m-ZrO$_2$, Ge–Ge defect pair (Ge$_{\mathrm{Zr}}$–Ge$_{\mathrm{Zr}}$), charge +1, spin 1/2, about Ci symmetry, nucleus: Zr with 7 O at 2.05 to 2.30 Å, 4.52 Å from the atom with the most spin, mean of 2 alike by PBEsol on HSE06 geometries (remark: the isotropic part lacks core polarization) → axial ⁹¹Zr hyperfine coupling b (A∥ = a + 2b) -0.25 MHz
rhombohedral LaAlO$_3$ (space group R$\bar{3}$c, rhombohedral), Ca substitutional on La (Ca$_{\mathrm{La}}$), charge-state-specific ground-state geometry by HSE06 hybrid DFT (remark: rough, as the host's stress is far from linear; the supercell may bias an open shell's anisotropy; not checked against measurements) → transition level above the valence band top at a hydrostatic volume change of -1.5% (+1/0) 0.122 eV, transition level above the valence band top at a hydrostatic volume change of +1.5% (+1/0) 0.139 eV, transition level above the valence band top at +2% biaxial strain in the (001) plane (+1/0) 0.142 eV, transition level above the valence band top at -1% strain under uniaxial stress along [100] in the most favourable orientation (+1/0) 0.040 eV
wurtzite CdSe (P63mc) with In on 2.78% of the Cd sites (4.9×10²⁰ cm⁻³), periodic array of neutral dopants, at the undoped r2SCAN+rVV10 lattice, no spin-orbit coupling by r2SCAN meta-GGA (remark: the same calculation in HSE06 missed its lab check) → rise of the absorption edge (undoped host with as many electrons in rigid bands) 1.240 eV, optical effective mass (undoped host with as many electrons in rigid bands) 0.333 m_e, unscreened plasma energy (undoped host with as many electrons in rigid bands) 1.42 eV
Cu at the W(001)/TiN(001) coincidence interface, one solute atom per 0.80 nm², with TiN strained -0.2% and -0.2% to fit a 8:9 surface-cell match at 45° rotation by GGA-PBEsol (remark: the same calculation in r2SCAN missed its lab check; an idealized interface, with no sites tried inside the TiN) → Rice-Wang change in the work of separation per solute atom (negative if embrittling) (solute on the W fracture surface) -0.09 eV
shorted MIM structure with nickel-terminated NiAl(001) plates and a (001)-oriented P4mm PbTiO$_3$ insulator, 16 cation planes thick, ending in TiO$_2$ below and PbO above, CsCl-type NiAl strained to fit the film, abrupt single-domain model, polarized away from the top interface by r²SCAN+rVV10 (remark: not checked against measurements; carriers spilled into the film in r2SCAN+rVV10, so barriers and fields reflect a pinned band edge, not the interface) → out-of-plane polarization in the film's middle as a share of the bulk's 67 %
rearranged form of bare monoclinic HfO2(001), then modified (O replaced by 2 Cl: 2.8 per nm²), recoil ejection of HfCl2 from the surface, kick along the outward normal to the group HfCl2 as a whole with ligands that it shared with its neighbours, which has 3 Hf-O and 2 Cl-Hf bonds to the surface and whose Hf lies 2.27 Å below the highest atom, 1.06 nm² cell at 0 K by RPBE on r²SCAN geometries (remark: not checked against measurements) → frozen-atom removal energy (to take neutral HfCl2 far away with every atom frozen) 12.82 eV
cubic Ir (space group Fm$\bar{3}$m, cubic), cleavage fracture on a (111) plane decorated with Au_Ir substitutional defects, 3.91 Au atoms/nm² (1 per 4 primitive surface cells), charge-neutral supercell, cleaved between atomic layers 2.22 Å apart by r2SCAN meta-GGA → traction (at a rigid opening of 0.25 Å) 31.2 GPa, traction (at a rigid opening of 0.45 Å) 35.7 GPa, traction (at a rigid opening of 0.65 Å) 32.7 GPa, traction (at a rigid opening of 0.9 Å) 25.5 GPa, traction (at a rigid opening of 1.4 Å) 13.0 GPa, traction (at a rigid opening of 2.2 Å) 3.90 GPa
the gas-phase protolysis ZrF4 + (CH3)2NNH2 → Zr(CH3N(CH3)NH)F3 + HF by r²SCAN-D4 on a saddle from the learned potential OrbMol-v2 (remark: not checked against measurements; DFT didn't confirm this saddle) → transition-state electronic energy relative to the separated reactants (singlet path) 23.1 kJ/mol
corundum (Al$_2$O$_3$), Ni interstitial (Ni$_{\mathrm{i}}$), charge +2, spin 1, about S6 symmetry, nucleus: Al with 6 O at 1.83 to 2.03 Å, 3.69 Å from the atom with the most spin, mean of 6 alike by HSE06 hybrid DFT → quadrupole coupling eQVzz/h of ²⁷Al 2.76 MHz, field-gradient asymmetry η 0.76, net spin on the atom (in its Voronoi cell) 0.002 electrons, net p spin on the atom (in its PAW sphere) 0.001 electrons
bare θ-TaN(0001), ending in Ta, ordered monolayer of the thiol C8H18S (R-SH → RS* + ½ H2, R = octyl), 5.38 molecules per nm², 2 per cell by rev-vdW-DF2 (remark: this kind of calculation missed its lab check; such tilts were far too large) → mean tilt of the tails from the surface normal 28 degrees
amorphous Ga-Zn oxide (Ga:Zn = 5:1), O atom (bonded to 2 Ga and 1 Zn; 3.51 Å from the defect) at interstitial H (charge -1; as a hydroxyl; nearest metals Ga at 2.3 Å, Ga at 2.6 Å, Ga at 2.7 Å, Zn at 3.0 Å and Ga at 3.2 Å) by r2SCAN meta-GGA (remark: such values missed their lab check; a learned potential made the glass; metals trap two of the electrons; includes a lasting rearrangement of the glass) → quadrupole coupling C_Q of ¹⁷O 4.37 MHz, field-gradient asymmetry η 0.32
wurtzite GaN (space group P63mc), Ca on Ga's site next to Mn on Ga's site, charge 0, spin 3/2, about Cs symmetry, nucleus: Ga with 4 N at 1.94 to 2.03 Å, 3.15 Å from the atom with the most spin by HSE06 hybrid DFT → quadrupole coupling eQVzz/h of ⁶⁹Ga 20.0 MHz, field-gradient asymmetry η 0.04, net spin on the atom (in its Voronoi cell) 0.005 electrons, net s spin on the atom (in its PAW sphere) 0.003 electrons, net p spin on the atom (in its PAW sphere) 0.003 electrons, net d spin on the atom (in its PAW sphere) -0.001 electrons
α-cristobalite SiO$_2$ (101) slab, NH$_2$ coverage 4.9 nm⁻², etch step (*O)2Si(OH)2 + H2O(g) → (*O)Si(OH)3 + *OH (H2O breaking the Si-O back bond; once the site has reacted with 1 H2O), 1.63 nm² surface cell by HSE06-D3(BJ)//r²SCAN+rVV10 with a ωB97M-V cluster correction (remark: not checked against measurements; the surface is metastable, as it has a lower form) → adsorption energy before reaction (negative if bound) -0.48 eV, reaction energy (from the separated reactants to the product) 0.12 eV
rhombohedral YOF (space group R$\bar{3}$m, rhombohedral), As substitutional on F (As$_{\mathrm{F}}$), each chemical potential set to the energy per atom of the pure element by HSE06 hybrid DFT (remark: an unsure finite-size correction; not checked against measurements) → formation energy with Fermi level at valence band top (charge +6) -5.74 eV
clean (110) surface of molybdenum, band of the in-plane vibration of H bonded to three Mo (mixed with the up-and-down vibration of H bonded to three Mo; the higher in wavenumber of 2 such; one mode per cell) at the reacting site after the step N2H4 → NHNH2* + H* (N2H4 dissociates at a bond to H), cell area 1.1 nm² by rev-vdW-DF2 (remark: not checked against measurements; the product may have lower forms) → infrared intensity (per cell, field normal to the surface) 0.3 km/mol
aqueous-phase scission of the silicon–nitrogen bond in SiF$_3$-NHCH$_3$ (a molecular model for SiCN) by the OH⁻ ion, 3 additional explicit H₂O, etchant at 1 mol L⁻¹, alternative pathway (associative) rather than the lowest found by ωB97M-V/C-PCM//B3LYP-D4 (remark: this method missed its lab check; ωB97M-V's Si-N barriers are far below those from measured etch rates) → Gibbs energy barrier at 25 °C (largest rise from the reactants or any minimum reached first) 42.8 kJ/mol
initially bare Si(100), with buckled dimers (p(2×2)), after adsorbing 13.5 F per nm², reaction F(g) → F(surface), 1.18 nm² cell by RPBE//r²SCAN+rVV10 (remark: r2SCAN+rVV10 missed its lab check on metals; a rebuilt layer, which a real surface needn't reach) → mean reaction energy (from zero up to this coverage) -5.03 eV
the aqueous cleavage of the Si-O bond of Si(C(CH3)3)(OH)2-OSiH3 (a cluster model of a low-k film or a silane's monolayer) by water (helped by H3PO4), 3 further explicit waters, etchant at 1 mol/L, associative path by r²SCAN-D4/SMD//B3LYP-D4 (remark: this method missed its lab check) → Gibbs energy barrier at 25 °C (largest rise from the reactants or any minimum reached first) 115.6 kJ/mol, log10 of the Eyring rate per bond in s⁻¹ (25 °C, 1 mol/L of etchant) -7.5
(111) face of bare aluminum, ordered monolayer of the carboxylic acid C5H10O2 (R-COOH → RCOO* + ½ H2, R = butyl), surface density 4.84 molecules per nm², 1 in each cell by r²SCAN+rVV10 on rev-vdW-DF2 geometries (remark: this kind of calculation missed its lab check; such changes were mostly too negative; a thicker slab binds a little more weakly) → change in work function on coating -1.93 eV
non-crystalline In-Zn oxide of metal composition In:Zn = 5:1, In atom (bonded to 6 O; 3.84 Å from the defect) at interstitial H (charge -1; as H on metal; nearest metals Zn at 1.7 Å, In at 2.2 Å, In at 2.4 Å, Zn at 3.1 Å and In at 3.1 Å) by r2SCAN meta-GGA (remark: such values missed their lab check, which had only other elements; a learned potential made the glass; usually not the lowest form at this charge; includes a lasting rearrangement of the glass) → quadrupole coupling C_Q of ¹¹⁵In -277 MHz, field-gradient asymmetry η 0.48
solid Gd(C11H21Si2)3 (C11H21Si2 has SMILES C[Si](C)(C)c1cc[c-]([Si](C)(C)C)c1), molecular crystal, space group P21/c, 4 formula units per primitive cell, hypothetical packing copied from the Y analogue by rev-vdW-DF2 (remark: this method missed its lab check on differences between like compounds; this functional's sublimation energies depend on the pseudopotentials) → static sublimation energy (no vibrations) 180.8 kJ/mol, sublimation enthalpy at 298 K (estimated as the static energy minus 2RT) 175.8 kJ/mol, energy to separate the crystal into unrelaxed molecules 191.0 kJ/mol, energy change of a free molecule on relaxing from its shape in the crystal -10.2 kJ/mol
β-Ga$_2$O$_3$, Fe–S defect pair (Fe$_{\mathrm{Ga}}$–S$_{\mathrm{O}}$), charge +2, spin 5/2, on the O site with 3 Ga at a mean 1.91 Å and the Ga site with 6 O at a mean 2.00 Å, about C1 symmetry, nucleus: O with 2 Ga at 1.84 to 1.96 Å and 1 Fe at 1.94 Å, 1.94 Å from the atom with the most spin by r²SCAN on HSE06 geometries (remark: in a test radical the isotropic part was over 25% off the all-electron value) → isotropic ¹⁷O hyperfine coupling a -16.1 MHz, axial ¹⁷O hyperfine coupling b (A∥ = a + 2b) -2.41 MHz
splitting of Hf(NH)Br$_3$* into HfBr$_3$* + NH* on the mixed hafnium/nitrogen-terminated HfN(100) surface by RPBE//rev-vdW-DF2 (remark: this method puts whole depositions too far uphill) → reaction energy (each species adsorbed separately) 1.99 eV
cubic CeO$_2$ (space group Fm$\bar{3}$m, cubic), C1 (fluorite) structure, fully relaxed tensile deformation in the [100] direction by GGA-PBEsol (remark: not checked against measurements; in r2SCAN an instability sets in before the peak) → engineering tensile strain at the peak stress 47.5 %
rutile cell of 16 TiO$_2$ formula units with substitution of 1 V for Ti and 1 N for O, lowest-energy arrangement identified, zero stress, space group Cm (No. 8), axes of the ideal rutile cell with a ≤ b by PBEsol on r²SCAN+rVV10 geometries (remark: not checked against measurements) → mean Born effective charge of Ti along a 6.24 e, mean Born effective charge of Ti along b 6.24 e, mean Born effective charge of Ti along c 7.56 e, mean Born effective charge of V along a 5.51 e, mean Born effective charge of V along b 5.51 e, mean Born effective charge of V along c 5.71 e
cubic In$_2$O$_3$, H–O defect pair (H$_{\mathrm{i}}$–O$_{\mathrm{i}}$), spin magnetic moments of 1 and 0 μB in charge states +2 and +1, respectively, metastable in charge state +2 by HISS (remark: the pair isn't bound at some charges; such values missed their lab check) → effective phonon energy (charge +2, along the +2/+1 configuration coordinate) 34 meV, relaxation energy (charge +1, from the geometry of charge +2) 1.76 eV, Huang Rhys factor (charge +1, from the geometry of charge +2) 39, effective phonon energy (charge +1, along the +2/+1 configuration coordinate) 43 meV, emission width at 0 K (electron capture at charge +2) 0.56 eV
W (space group Im$\bar{3}$m, cubic), ordered alloy with ruthenium at a site fraction x = 1/16 on the tungsten sublattice, W$_{15}$Ru cell in Pm-3m, no net charge, uniaxial-stress tension in [100], other stress components zero by r2SCAN meta-GGA → transverse strain (perpendicular to the load and to [010], at 13.4% tensile strain) -4.1 %, transverse strain (perpendicular to the load and to [010], at 15% tensile strain) -4.7 %, transverse strain (perpendicular to the load and to [010], at 17.5% tensile strain) -5.8 %
perovskite BaTiO3 with 1 Sr for Ba and 1 Zr for Ti in 8 formula units, one quasi-random cell, stress-free, space group R3m, pseudocubic axes a ≤ b ≤ c by DFT-LDA (remark: not checked against measurements; the cell is polar, so this may be a frozen ferroelectric's response; includes local shifts around the defects) → ionic polarization from formal charges 18.4 μC/cm²
Mo-terminated A15 Mo3Si(001) / 7 F atoms per nm² / Mo2Si-terminated A15 Mo3Si(001) junction, lower layer first, close-packed rows parallel by r²SCAN + Landauer transport (remark: this method missed its lab check on sharp joins of pure metals; an idealized interface; may not be converged; a lower structure may exist) → specific resistance 2.01 fΩ m², mean electron reflection probability 61.8 %, Landauer conductance per area 0.3079 ×10¹⁵ S/m²
LaF$_3$ (0001), ligand transfer F* + SiFCl3 → Cl* + SiF2Cl2, which hands Cl to a top La atom (originally bonded to 9 F), 1.33 nm² surface cell by HSE06-D3(BJ)//r²SCAN+rVV10 (remark: not checked against measurements; other bonds change too) → reaction energy (from the most strongly bound state found to the separated products) 0.74 eV
4H-SiC (space group P6$_3$mc, hexagonal), Si–C defect pair (Si$_{\mathrm{C}}$–C$_{\mathrm{i}}$), 4H polytype, charge +1, spin 1/2, on the quasi-cubic site of C, about Cs symmetry, nucleus: C with 1 C at 1.43 Å and 3 Si at 1.81 to 1.85 Å, 1.43 Å from the atom with the most spin by DD-PBE0 on HSE06 geometries (remark: this charge is never the stable one) → isotropic ¹³C hyperfine coupling a -12.9 MHz, axial ¹³C hyperfine coupling b (A∥ = a + 2b) 7.12 MHz, net spin on the atom (in its Voronoi cell) 0.063 electrons
intermediate in the aqueous oxidation of the Si-Si bond of SiF-Si at a corner of a ten-atom cage cut from silicon and capped with H, as on a (111) face (a cluster model of silicon) by H2O2 with HF, 3 further explicit waters, etchant at 1 mol/L, its parts already together, multistep oxidation; at this point: adduct by B3LYP-D4/C-PCM (remark: a structure keeps a stray imaginary mode) → Si-Si distance (bond to the leaving group) 2.486 Å, Si-O distance (new bond) 1.768 Å, angle between the new bond and the bond to the leaving group 77 degrees